First-principles data

| crystal | case | theory | remark | result |
|---|---|---|---|---|
| pristine (111) facet of Ag | ordered monolayer of the phosphonic acid C8H19O3P (R-PO(OH)2 → RPO3* + H2, R = octyl), 3.97 molecules/nm², 2 per cell | BEEF-vdW on rev-vdW-DF2 geometries | not checked against measurements | reaction energy per molecule relative to the uncoated surface and gas-phase molecules (negative = favorable) 0.14 eV; WF of the uncoated surface 4.67 eV |
| the reactant complex of the gas-phase abstraction Hf(CH3O)4 + Cl → Hf(CH3O)3(HCHO) + HCl | doublet | ωB97X-D3(BJ) | - | C–H distance (bond broken in the reaction) 1.11 Å; bond order (Mayer) of the C–H bond broken on going from reactants to products 0.89; Cl-H bond distance (bond that forms during the reaction) 3.00 Å; Mayer bond order of the new Cl–H bond made by the reaction 0.00 |